| Crystal | Symmetry | System | Functional | 50% thermal conductivity accumulation frequency at 100 nm grain size [cm^-1] | 90% thermal conductivity accumulation frequency at 100 nm grain size [cm^-1] |
|---|---|---|---|---|---|
| Fe12O13 | P1, no. 1 | evaluated at temperature T = 300 K | r2SCAN+U | 74 | 185 |
| CaY2Se4 | Imma | at 600 K | r2SCAN+rVV10 | 58 | 144 |
| MnAl2TeO8 | Cmmm, no. 65 | evaluated at temperature T = 600 K | r2SCAN+U | 163 | 425 |
| LaMn2O5 | Pbam | at 600 K | r2SCAN+U | 76 | 260 |